DFT results

With r2SCAN, we obtain for a (110)-oriented In2SbSe surface (P4/mmm) (d_slab = 5.9 Å) (remark: doubtful) a work function of 4.77 eV.
With vdW-DF-cx, we obtain for a (100)-oriented slab of AuCu2Zn (roughly 8 Å in thickness, outermost Au sites occupied by Ag) a work function of 4.14 eV.
With r2SCAN, we obtain for a (001)-oriented Ru4Ni3 surface (C2/m) (d_slab = 22.8 Å) a work function of 4.69 eV.
With r2SCAN, we obtain for an ultrathin sheet of Zr2TiSnTe8 (P2/m) (2-layer-thick film) a work function of 5.30 eV.
With rVV10, we obtain for a sheet of Hf3V2S10 (C2/m) (1 layer) a work function of 6.17 eV.
Calculations on a (10-10)-oriented BaRh2In surface (R-3m) (d_slab = 8.0 Å) with r2SCAN yield a work function of 3.31 eV.
With mBEEF, we obtain for a (110)-oriented Ba2IrO6 surface (Fm-3m) (d_slab = 11.4 Å) a work function of 5.58 eV.
Calculations on the (110) surface of Hf5Ru4Co (P4/mmm) (6.8 Å film) with r2SCAN yield a work function of 4.44 eV.